DFT results

r²SCAN+rVV10 gives CsCeCl5 [C2/c] an E_form of -2.33 eV per atom.

r2SCAN meta-GGA predicts that Ca2Pt3InSi4 [P-4m2, tetragonal] has an E_form of -0.83 eV per atom.